First-principles data

At the r²SCAN on HSE06 geometries level, Cd on Al's site in wurtzite AlN [P63mc] (charge 0, spin 1/2, about C3v symmetry, nucleus: Al with 4 N at 1.89 to 1.92 Å, 7.14 Å from the atom with the most spin) shows an aluminum-27 nuclear quadrupole coupling eQV_zz/h of 2.29 MHz and a net spin within the atom's Voronoi cell of 0.002 electrons.